Computed values

Compound, Case, Functional, Remark, Vacuum-level offset of the doped film minus that of the undoped film (positively polarized surface relative to negatively polarized surface) [eV]
free-standing (111) slab of polar orthorhombic (Pca21) HfO2 with 6 cation layers, "polar axis c, with 1 × (OH⁻ added on the positive face and H⁺ added on the negative face), doped with 1 Ti for Hf per 45 Å² cell, dopants in the middle layers", r2SCAN+rVV10, not checked against measurements; sensitive to the arrangement of H; its sign can depend on which middle layer the dopants took, -0.06